First-principles data

HSE06 hybrid DFT run on Ba4NaAgLi2Te4F4 (space group I-42m) finished: mixing energy relative to Ba2AgLiTe2F2 and Ba2NaLiTe2F2 in the P-4m2 structure = 1.751 meV/atom